Calculated properties

At the a collision-limit estimate on ωB97M(2)//PBE0-D3(BJ) level, the gas-phase reaction YCl2(OH) → YCl2 + OH (remark: not checked against measurements) shows an upper limit of log10 k∞ (k∞ in s⁻¹) at 200 °C of -41.7, an upper limit of log10 k∞ (k∞ in s⁻¹) at 300 °C of -31.4 and an upper limit of log10 k∞ (k∞ in s⁻¹) at 400 °C of -24.2. According to r2SCAN-D4//ωB97X-D3(BJ), the gas-phase ligand exchange Ir(MeCp)(chd) + Al(CH3)3 → Ir(CH3)(chd) + Al(MeCp)(CH3)2 (chd: 1,3-cyclohexadiene) (remark: not checked against measurements) has a ΔHr(T = 298 K) of 161.6 kJ mol⁻¹. According to r2SCAN+rVV10//rev-vdW-DF2, Al(N(CH3)2)2(EtCp) adsorbed on Al-terminated RuAl(100) (remark: the same calculation in rev-vdW-DF2 missed its lab check) has a ΔE_ads (negative for stable adsorption) of -3.27 eV and a formation energy relative to Al(s), CH4(g), NH3(g) and H2(g) of 8.43 eV. According to r2SCAN molecular dynamics, the recoil ejection of F from the surface of F-modified (100) Si (2×1 reconstruction, starting termination of 1 OH + 1 H per dimer, OH on one side of the row only, 2.5 F-for-OH substitutions per nm²) (kick along the outward normal to the F atom, which has 1 F-Si bond to the surface and lies 0.60 Å below the highest atom, 1.18 nm² cell at 0 K, one trajectory after a recoil of 6.895 eV) has a site-projected magnetic moment of the F (atomic spheres) at 6.72 fs of 0.00 Bohr magnetons, a site-projected magnetic moment of the F (atomic spheres) at 14.71 fs of 0.00 Bohr magnetons, a site-projected magnetic moment of the F (atomic spheres) at 23.71 fs of 0.00 Bohr magnetons, a site-projected magnetic moment of the F (atomic spheres) at 34.21 fs of 0.42 Bohr magnetons, a site-projected magnetic moment of the F (atomic spheres) at 47.71 fs of 0.49 Bohr magnetons and a site-projected magnetic moment of the F (atomic spheres) at 62.71 fs of 0.52 Bohr magnetons. According to harmonic transition-state theory on RPBE//rev-vdW-DF2, SiF3CH3_ad → SiF2CH3_ad + F_ad on PtSi (011) (Si-terminated, axes b < a < c) has a log10 of the reverse reaction rate per site in s⁻¹ at unit coverages and 300 °C of -5.2 and a common logarithm of the reaction probability per molecule striking the surface from the gas at 300 °C of -15.2. According to HSE06 + transition-state theory with r2SCAN prefactors, interstitial hydrogen in amorphous InGaZnO4 (168-atom sample no. 5) (remark: a learned potential made the glass; the activation energy is too high, to judge by measurements) has a log₁₀ D_eff (cm² s⁻¹) at 100 °C, accounting for trapping in charge state -1, with the Fermi level at the conduction-band minimum of -17.7, a log₁₀ D_eff (cm² s⁻¹) at 200 °C, accounting for trapping in charge state -1, with the Fermi level at the conduction-band minimum of -14.4, a log₁₀ D_eff (cm² s⁻¹) at 300 °C, accounting for trapping in charge state -1, with the Fermi level at the conduction-band minimum of -12.3 and a log₁₀ D_eff (cm² s⁻¹) at 400 °C, accounting for trapping in charge state -1, with the Fermi level at the conduction-band minimum of -10.7. According to scalar-relativistic PBE0, an isolated neutral As–Mo atom pair (lowest electronic state found, relative to the separate atoms) (remark: not checked against measurements) has a pair potential V(r) at r = 2.2 Å of -2.374 eV. At the r2SCAN-D4//ωB97X-D3(BJ) level, dissociative electron attachment to gas-phase HfF(NH2) producing HfF⁻ and NH2 (remark: not checked against measurements; the spin-orbit correction may lower a closed shell slightly too much) shows a thermodynamic threshold (T = 0 K) of 4.08 eV. According to r2SCAN+rVV10, wurtzite-structure AlN containing 8.33 at.% calcium and 4.17 at.% tantalum relative to total cations (stress-free, one quasi-random Al42Ca4Ta2N48 cell) has an average Bader charge per Al atom of 2.49 e, an average Bader charge per Ca atom of 1.43 e, an average Bader charge per Ta atom of 2.50 e and an average Bader charge per N atom of -2.41 e. At the transition-state theory with Eckart tunneling on PBE0-D3(BJ)//ωB97X-D3(BJ) level, the ligand redistribution WCl6(g) + AlH(CH3)2(g) → WHCl5(g) + Al(CH3)2Cl(g) (remark: not checked against measurements) shows a log10 of the bimolecular rate constant in cm³/(molecule·s) at 100 °C (high-pressure limit) of -16.0, a log10 of the bimolecular rate constant in cm³/(molecule·s) at 200 °C (high-pressure limit) of -15.5, a log10 of the bimolecular rate constant in cm³/(molecule·s) at 300 °C (high-pressure limit) of -15.2 and a log10 of the bimolecular rate constant in cm³/(molecule·s) at 400 °C (high-pressure limit) of -14.9. According to r2SCAN-D4//ωB97X-D3(BJ), IrOI⁻ formation by electron attachment to gas-phase IrOI2 with loss of a neutral iodine atom (remark: not checked against measurements; includes a large, rough spin-orbit shift; a ground state's spin is unsure) has a thermodynamic threshold (T = 0 K) of -0.12 eV. At the ωB97M-V/SMD//B3LYP-D4 level, the aqueous cleavage of the Si-O bond of Si((CH2)3NH2)(OH)2-OSiH3 (a cluster model of a low-k film or a silane's monolayer) by OH⁻ (3 further explicit waters, etchant at 1 mol/L, associative path) (remark: this method missed its lab check) shows a gas-phase electronic contribution to the activation free energy at 25 °C of 3.0 kJ mol⁻¹, a continuum solvation component of the Gibbs free energy barrier at 25 °C of 41.0 kJ mol⁻¹, a ZPE part of the Gibbs barrier (25 °C) of 4.7 kJ mol⁻¹, a thermal contribution to the activation enthalpy (excluding zero-point energy) at 25 °C of -6.3 kJ mol⁻¹ and an entropic barrier −TΔS‡ at 25 °C of 16.6 kJ mol⁻¹. At the HSE06 level, V_Ti in antiferrodistortive SrTiO3 (charge -3, spin 1/2, about C1 symmetry, nucleus: Sr with 12 O at 2.44 to 2.97 Å, 2.44 Å from the atom with the most spin, mean of 2 alike) (remark: this charge is never the stable one; some of the distortion may be the host's own; the isotropic part lacks core polarization) shows a ⁸⁷Sr hyperfine principal value A1 (ordered by increasing magnitude) of 2.79 MHz, a ⁸⁷Sr A-tensor principal component (second largest in magnitude) of 3.50 MHz and a principal HFCC A(⁸⁷Sr), greatest in magnitude of 3.71 MHz. At the r2SCAN-D4//ωB97X-D3(BJ) level, the gas-phase dissociation ZrCp(OH)3 → ZrCp(OH)2 + OH (remark: not checked against measurements) shows a bond strength (BDE, 0 K) of 4.95 eV. According to TASK, L10 PtCd (remark: not checked against measurements) has a spin-summed Fermi surface area of 26.7 Å⁻², a vF (Fermi-surface average) of 13.2 ×10⁵ m/s and a density of states at the Fermi level of 0.241 states/(eV atom). According to LAK on r2SCAN geometries, an In atom (bonded to 5 O; to 6 O without the defect; 3.67 Å from the defect) at an O vacancy holding two H (charge 0; as two H on metals; the missing O was bonded to 1 In, 1 Ga and 2 Zn; nearest metals Ga at 1.8 Å, Zn at 1.8 Å, Zn at 2.5 Å, In at 2.9 Å and Zn at 3.5 Å) in amorphous In-Ga-Zn oxide (In:Ga:Zn = 1:3:6) (remark: such values missed their lab check, which had only other elements; a learned potential made the glass; includes a lasting rearrangement of the glass) has a ¹¹⁵In NMR quadrupolar coupling parameter C_Q of 249 MHz. At the r2SCAN+rVV10 level, the etch step (*N)2SiF2 + HF(g) + NH3(g) → (*N)SiF3 + *NH + NH3(g) (HF breaking the Si-N back bond, with NH3 as the proton's relay; once the site has reacted with 1 HF) on a-Si3N4 with 4.3 NH2/nm² and 4.3 NH/nm² (at the Si that starts bonded to F at 1.59, F at 1.61, N at 1.73 and N at 1.75 Å, whose 1.75 Å bond breaks, 1.16 nm² cell) (remark: this method missed its lab check on barriers; a lower path may exist; its edge-sharing tetrahedra may be unusually reactive; one patch of a glass that a learned potential made; one site of one small amorphous model; the surface is metastable, as it has a lower form) shows a reaction barrier measured from the adsorbed initial state of 1.22 eV, a TS energy relative to isolated reactants of -0.05 eV and a reverse activation barrier with respect to the adsorbed final state of 1.83 eV. According to ωB97M-V//PBE0-D3(BJ), the gas-phase reaction Pb(NMe2)2 → PbH(NMe2) + MeN=CH2 (remark: not checked against measurements) has a 298 K reaction enthalpy of 102.2 kJ mol⁻¹, a Gibbs free energy change of the reaction at 298 K and 1 bar of 53 kJ mol⁻¹, a Gibbs free energy change of the reaction at 500 K and 1 bar of 17 kJ mol⁻¹ and a Gibbs free energy change of the reaction at 700 K and 1 bar of -19 kJ mol⁻¹. At the a mean-field microkinetic model on RPBE//rev-vdW-DF2 (worse than guessing on published processes) level, thermal ALD of RhAl on Al/Rh-terminated RhAl(110) from RhCp(CO)2, then AlCl3, then H2 (doses: 10 Pa for 2 s then 100 Pa for 10 s then 100 Pa for 10 s, with 5 s purges) (remark: this model missed its lab check; the model has no sink for the precursor's carbon, so any that stays limits growth) shows a minimum ALD-window substrate temperature (50–400 °C scanned) of 275 °C. At the PBE0-D3(BJ)//ωB97X-D3(BJ) level, gaseous B(CH2tBu)Cl2 (name: dichloro(neopentyl)borane) (remark: not checked against measurements) shows an electron affinity (adiabatic) of 0.25 eV and an anion VDE of 1.29 eV. At the r²SCAN level, a regular Si-Si bond with added 2 F near the interface of SiO2 on Si(001) (model 3) (1.6 Å into the Si from interface 1) (remark: one site in one model; not checked against measurements) shows a total binding energy with respect to 2 isolated F atoms (positive = stable), with the charge state held at 0 of 9.69 eV, a binding energy (positive if bound) relative to 2 free F atoms (Fermi level at the VBM of Si) of 9.69 eV, a binding energy (positive if bound) relative to 2 free F atoms (Fermi level at mid-gap of Si) of 9.69 eV and a binding energy (positive if bound) relative to 2 free F atoms (Fermi level at the CBM of Si) of 9.69 eV. At the r2SCAN+rVV10 level, a parallel bilayer of WSi2N4 on MoSi2N4 with its upper layer shifted 5/12 of the cell's long diagonal from AbBcBbA AbBcBbA stacking (sites lettered from the bottom, anions in capitals, strained to a common lattice, AbBcBbA BcCaCcB is at 1/3) (remark: not checked against measurements) shows an energy relative to AbBcBbA BcCaCcB stacking of 7.00 meV per unit cell, an interlayer distance between facing atomic planes of 3.044 Å and an electrostatic potential difference (vacuum above minus vacuum below) of 87.1 mV. At the r2SCAN-D4/SMD//B3LYP-D4 level, the aqueous oxidation of the Si-Si bond of Si(OH)-Si under the dimer of a nine-atom cage cut from Si(100) and capped with H (a cluster model of silicon) by HO2⁻ (3 further explicit waters, etchant at 1 mol/L, multistep oxidation) (remark: this method missed its lab check) shows a Gibbs free energy of the reactant complex relative to the separated reactants at 25 °C of -24.0 kJ mol⁻¹, a Gibbs free energy of the first transition state (Si-O bond formation) relative to the separated reactants at 25 °C of 10.4 kJ mol⁻¹, a Gibbs free energy of the intermediate (adduct) relative to the separated reactants at 25 °C of -10.8 kJ mol⁻¹, a Gibbs free energy of TS2 (Si–O formation, Si–Si and O–O cleavage, H transfer) relative to the separated reactants at 25 °C of -20.5 kJ mol⁻¹ and a free energy of the product complex with respect to the isolated reactants at 25 °C of -511.4 kJ mol⁻¹. According to ωB97X-D3(BJ), the reactant adduct in the vapor-phase protolysis step RhCl(PF3)2 + N2H4 → Rh(NH2NH)(PF3)2 + HCl (singlet) has a H–Cl separation for the bond created by the reaction of 2.60 Å and a Mayer bond index of the H-Cl bond that the reaction creates of 0.04.